DFT results

r2SCAN-D4//ωB97X-D3(BJ) run on dissociative electron attachment to gas-phase XeF2 giving XeF⁻ (a weakly bound complex of fragments) + F (remark: not checked against measurements) finished: Eth (thermochemical, 0 K) = -0.74 eV
r2SCAN+rVV10 run on interstitial O at the 180° domain wall on (010) in polar orthorhombic (Pca21) Hf0.5Zr0.5O2, tetragonal distortion pattern retained, polar layers in registry, cations ordered in alternating (001) planes, q = -2, defect at fractional coordinates (0, 0, 0.5) of the nonpolar parent, 53 Å² of wall per defect, wall migration without O atoms leaving their cation tetrahedra (remark: not checked against measurements) finished: total barrier to moving the same area of domain wall with no defect present = 0.141 eV
rev-vdW-DF2 run on N adatoms on the mixed Ru–Si-terminated (110) surface of CsCl-type RuSi, 0.97 nm² surface supercell (remark: the surface itself rearranges) finished: eΦ at an adsorbate coverage of 14.4 per nm² = 5.85 eV, average QTAIM (Bader) charge per adsorbate at 14.4 nm⁻² = -1.68 e, eΦ at an adsorbate coverage of 16.5 per nm² = 5.88 eV, average QTAIM (Bader) charge per adsorbate at 16.5 nm⁻² = -1.67 e
scalar-relativistic CCSD(T) run on an isolated pair of neutral Cs and Tl atoms, lowest electronic state found, classical scattering by the repulsive part of the potential, by centre-of-mass energy (remark: not checked against measurements) finished: diffusion cross section at 100 eV = 6.38 Å², diffusion cross section at 300 eV = 4.09 Å², diffusion cross section at 1000 eV = 2.38 Å², diffusion cross section at 3000 eV = 1.32 Å²
CCSD(T)//ωB97X-D3(BJ) run on gas-phase dissociative electron attachment e⁻ + SiMe3(SMe) → SiMe3⁻ + SMe (remark: not checked against measurements) finished: Eth (thermochemical, 0 K) = 2.96 eV
r2SCAN-D4//rev-vdW-DF2 run on sublimation Cu4(C3F5O2)4(s) → Cu4(C3F5O2)4(g) (C3F5O2 has SMILES O=C([O-])C(F)(F)C(F)(F)F), molecular solid with P-1 symmetry, 2-formula-unit primitive cell, idealized ordered version of a disordered crystal (remark: the same calculation in rev-vdW-DF2 missed its lab check on differences between like compounds; the crystal's bond lengths may be wrong, to judge by measurements) finished: magnitude of the static lattice energy (vibrations neglected) = 180.3 kJ/mol, sublimation enthalpy ΔH_sub at 298 K = 176.7 kJ/mol, van der Waals (D4) contribution to the static-lattice sublimation energy = 100.0 kJ/mol
rev-vdW-DF2 run on atomic B on the ferromagnetic Co(0001) surface, B areal density 2.1 nm⁻², minimum-energy site finished: smallest of the three boron vibration frequencies in the rigid-lattice approximation = 385 1/cm, wavenumber ν̃ of the second highest of three localised boron vibrations in a static lattice = 385 1/cm, ν_max(B) (highest of 3 modes, fixed host) = 564 1/cm
PBEsol ΔSCF on r2SCAN+rVV10 geometries run on O-precovered Ru(0001) (0.25 ML, hcp sites, 2×2), surface Ru atom (bonded to H and 9 Ru, and to Si of the adsorbate; 1.2 Å below the adsorbate-free surface's top heavy atom) beside intact adsorbed SiH3(NiPr2), 0.99 nm⁻² coverage (remark: its lab check passed, but had no case like this; at best metastable, as a reacted form is lower) finished: EB(Ru 3d5/2) (EF = 0, calibrated to one experimental line) = 279.63 eV, ΔEB(Ru 3d5/2) relative to the substrate line = -0.36 eV
HSE06 run on Si dangling bond back-bonded to three N atoms near the interface of Si3N4 on the polar faces of GaN, a-Si3N4/GaN(000-1) N-face, interface 2, 1.0 Å into the a-Si3N4 (remark: one site in one model; this method missed its lab check) finished: Et − Ev (+1/0), GaN = 3.06 eV, E_CBM(GaN) − ε(+1/0) = 0.15 eV, E(+1/0) − EV, with EV of amorphous Si3N4 = 2.75 eV, (+1/0) charge transition level below the CBM of amorphous Si3N4 = 1.70 eV
r2SCAN+rVV10 run on bare Mo(110) surface, reaction Ru(tmm)(CO)3 → C7H5O3Ru* + H* (by C-H scission; Ru(tmm)(CO)3 = tricarbonyl(trimethylenemethane)ruthenium) at a full inhibitor layer of (dimethylamino)trimethylsilane (bound by SiMe3(NMe2) → SiC5H14N* + ½ H2; 2.0 per nm²), 1.54 nm² surface unit cell finished: net Bader charge of the reacting C atom at the TS = -0.56 e, net Bader charge of the reacting H atom at the TS = -0.16 e
HSE06 run on diffusion of the interstitial H along the Σ7 (321)[-111] symmetric tilt grain boundary in diamond-cubic Si, charge 0 (remark: not checked against measurements) finished: defect formation energy difference ΔEf (segregated minus in bulk Si, negative if bound) = -1.06 eV
B2GP-PLYP-D3(BJ)//ωB97X-D3(BJ) run on gas-phase dissociative ionization e⁻ + AuMe(PF3) → AuMe⁺ + PF3 + 2 e⁻ (remark: not checked against measurements) finished: Eth (thermochemical, 0 K) = 10.97 eV
DD-r2SCAN run on 4H-SiC (P63mc), N on C's site next to a vacancy of Si, in its lowest form at each charge (remark: not checked against measurements) finished: E(−1/−2) - E_VBM = 2.50 eV, shift per unit pressure of the (-1/-2) defect level measured from the valence band edge, ET − EV = 6 meV/GPa, pressure dependence of the (-1/-2) level depth below EC, d(EC − ET)/dP = -3 meV/GPa
PBE0-D3(BJ)//ωB97X-D3(BJ) run on gas-phase dissociative electron attachment e⁻ + HfCl(NMe2)3 → Hf(NMe2)3 + Cl⁻ (remark: not checked against measurements) finished: Eth (thermochemical, 0 K) = 2.08 eV
r2SCAN+rVV10 run on 4H-CaSnO3, vanishing stress tensor (remark: not checked against measurements; the 4H hexagonal cell's phonons weren't tested) finished: ΔE vs. perovskite = 518.5 meV per formula unit
transition-state theory on rev-vdW-DF2//r2SCAN+rVV10 run on bare W(110), reaction Si(OH)(OtBu)3 → C12H27O4Si* + H* (by C-H scission; Si(OH)(OtBu)3 = tris(tert-butoxy)(hydroxy)silane), 1.13 nm² cell, gas at 10 Pa (remark: this method missed its lab check on sticking probabilities; crowded by its periodic images; with estimated vibrations) finished: decadic logarithm of the reverse reaction rate constant, k in s⁻¹, at 250 °C = 3.1, decadic logarithm of the reaction probability per incident molecule at 250 °C = 0.0
r2SCAN run on amorphous In-Ga-Zn oxide (In:Ga:Zn = 1:2:1), O atom (bonded to 2 Ga and 1 Zn at 1.84 to 2.06 Å), defect-free, quenched sample 2 (remark: such values missed their lab check; a learned potential made the glass) finished: nuclear quadrupole coupling constant C_Q of ¹⁷O = 4.38 MHz, asymmetry parameter η of the electric field gradient tensor = 0.37
scalar-relativistic r2SCAN run on neutral Co atom interacting with a neutral Ni atom in vacuum, lowest electronic state found, unrestricted calculation finished: ⟨S**2⟩ at r = 1.2 Å = 3.77, ⟨S**2⟩ at r = 1.3 Å = 3.77, ⟨S**2⟩ at r = 1.4 Å = 3.77, ⟨S**2⟩ at r = 1.5 Å = 3.77, ⟨S**2⟩ at r = 1.6 Å = 3.80, ⟨S**2⟩ at r = 1.8 Å = 3.80
ωB97X-D3(BJ) run on product complex of the gas-phase protolysis Ni(CH2CHCH2)Cp + HCl → NiCpCl + CH3CHCH2, multiplicity: singlet finished: H-C internuclear distance for the bond formed in going from reactants to products = 1.10 angstrom, Mayer bond order of the new H–C bond made by the reaction = 0.96
transition-state theory on rev-vdW-DF2//r2SCAN+rVV10 run on a-SiO2 (4.1 OH/nm²), reaction O-H* + Ru(tmm)(CO)3 → O-Ru(CO)3(tmm·H)* (Ru(tmm)(CO)3 = tricarbonyl(trimethylenemethane)ruthenium) at a full inhibitor layer of 1,2,4-triazole (bound by triazole + OH* → C2H2N3* + H2O; 3.4 per nm²), lateral cell area 1.45 nm², under 10 Pa of gas (remark: not checked against measurements; an unconfirmed saddle; one patch of a glass that a learned potential made; the product can fall back, so it assumes a further step that takes 1 s; the slab has a lower form; with estimated vibrations) finished: log10(net TOF / s⁻¹) at 150 °C, without competing reactions = -36.7, log10(net TOF / s⁻¹) at 250 °C, without competing reactions = -32.4, log10(net TOF / s⁻¹) at 350 °C, without competing reactions = -29.5
HSE06+rVV10 on r2SCAN+rVV10 geometries run on isolated Ta atom on defective free-standing ML GaS (one V_S, upper face) (remark: not checked against measurements; the top is a crossing of two electronic states; assumes that the spin changes freely) finished: activation energy for penetration of the sheet from its lowest-energy site = 4.19 eV
LAK on r2SCAN geometries run on amorphous-phase InGaZnO4, In atom (bonded to 5 O; 2.68 Å from the defect) at interstitial H (charge -1; as a hydroxyl; nearest metals Zn at 2.4 Å, Ga at 2.4 Å, Zn at 2.5 Å, In at 2.7 Å and In at 2.8 Å) (remark: such values missed their lab check, which had only other elements; a learned potential made the glass; metals trap two of the electrons, and in HSE06 such forms are almost never as stable as charge +1) finished: C_Q(¹¹⁵In) = -329 MHz
PBE0-D3(BJ)/SMD//B3LYP-D4 run on Si(NH2)2F-NHSiH3 + H3O⁺ acid hydrolysis reaction in water (Si–N cleavage, silicon nitride cluster model), 1 further explicit water, etchant at 1 mol/L, associative path (remark: this method missed its lab check; with so few waters the separated reactants lie too high, so the etchant seems too reactive) finished: ΔG(INT3, adduct) vs. separated reactants at 25 °C = -112.0 kJ/mol, ΔG‡ of TS4 (Si–N bond scission) measured from the separated reactants at 25 °C = -92.6 kJ/mol, G(product complex) − G(separated reactants) at 25 °C = -126.3 kJ/mol
DLPNO-CCSD(T)/CBS//B3LYP-D4 plus ωB97M-V/SMD solvation run on the aqueous reaction H2O + SiF2(OH)(OSiH3) → SiH3(OH) + SiF2(OH)2, undissociated molecules at 1 mol/L in pure water, no explicit solvent (remark: checked against only a few measurements) finished: ΔrG(25 °C) = 3.9 kJ/mol
B3LYP-D4/C-PCM run on the second intermediate in the aqueous cleavage of the W-O bond of WO2(OH)-OWO2OH (a cluster model of WO3) by H2SO4, 3 further explicit waters, etchant at 1 mol/L, its parts already together, a path on which the metal first binds the new group; at this point: with the bond whole and a new group other than water on the metal finished: tungsten–oxygen separation along the bond to the leaving group = 1.940 angstrom
ωB97M-V//ωB97X-D3(BJ) run on gaseous Ni(C2H4)(CO), name: carbonyl(ethylene)nickel finished: weight of Ni-centered 3d orbitals in the vertical-ionization hole orbital = 90 %, weight of Ni-centered 4s orbitals in the vertical-ionization hole orbital = 7 %, √⟨r²⟩ of the orbital emptied upon vertical ionization = 0.9 angstrom
PBE0-D3(BJ)//ωB97X-D3(BJ) run on the gas-phase ion-pair formation e⁻ + Al(SH)3 → Al(SH)2⁺ + SH⁻ + e⁻ (remark: not checked against measurements) finished: Eth (thermochemical, 0 K) = 8.90 eV
r2SCAN+rVV10 run on zincblende AlN with 45.8% Sc cation substitution, cell and ions relaxed to zero stress, single Al26Sc22N48 SQS cell finished: unit-cell dimension a = 4.592 angstrom
ωB97X-D3(BJ) run on gaseous MoEtCl4⁺, triplet, rearranged, cation of: tetrachloro(ethyl)molybdenum finished: Hirshfeld atomic charge of Mo = 0.69 e, algebraically smallest Hirshfeld charge of an individual chlorine atom = -0.06 e, most positive Hirshfeld charge on a single Cl atom = 0.15 e, integrated spin density on the Mo atom (Hirshfeld partitioning) = 1.54, minimum Hirshfeld atomic spin population ρs(Cl) = 0.06, maximum Hirshfeld net spin (α − β) at any one chlorine centre = 0.13
HISS run on peroxo species hosting self-trapped holes (charge state +2) in amorphous In-Ga-Zn-O (cation composition 1:4:1), residing within a few Å of an O atom with states at the top of the valence band, original first shell: 1 Ga at 1.90 Å, 2 Zn at 1.91 and 1.98 Å (remark: a learned potential made the glass; not checked against measurements, and a related check on crystals missed; a single hole may be bound too weakly; one site in one model; includes a lasting rearrangement of the glass) finished: effective correlation energy U_eff = -0.62 eV
rev-vdW-DF2 run on fully strained (unrelaxed in-plane) epitaxial Nb layer on Mo(100) (remark: the same calculation in r2SCAN+rVV10 missed its lab check on wetting; the program warned about an electronic state) finished: −E_ads per atom for the first monolayer, relative to free atoms (positive = bound) = 7.80 eV
rev-vdW-DF2 run on Al(Me-amd) adsorbed on Al-terminated RuAl(100), Me-amd: N,N'-dimethylacetamidinate finished: shortest aluminum-aluminum bond from adsorbate to surface = 2.53 angstrom, shortest N–Al bond length between adsorbate and surface = 2.05 angstrom, shortest C–Al bond length between adsorbate and surface = 2.04 angstrom, d_Al–N of the adsorbed species = 1.96 angstrom, max. C-N bond length (adsorbate) = 1.55 angstrom, d_Al–C of the adsorbed species = 2.50 angstrom